DFT results

- an O vacancy with added H near the interface of amorphous SiO2 on amorphous InGaZnO4 (model 2), 0.4 Å into the amorphous SiO2 from interface 1: HSE (remark: one site in one model) M_tot (spin) for charge state 0 1 μ_B, shortest bond length of the H atom, to Si, charge state 0 1.501 Å, IAO partial charge on H (charge state 0) -0.24 e, largest Hirshfeld-projected spin on any one atom, an In atom, charge state 0 0.52 μ_B
- a C dangling bond (backed by three Si) near the interface of SiO2 on the polar faces of 4H-SiC, 0.9 Å into the 4H-SiC from interface 2, the C face, (000-1), of 4H-SiC against SiO2: HSE (remark: one site in one model) M_tot (spin) for charge state +1 0.00 μ_B, shortest bond length of the C atom, to Si, charge state +1 1.857 Å, IAO partial charge on C (charge state +1) -0.56 e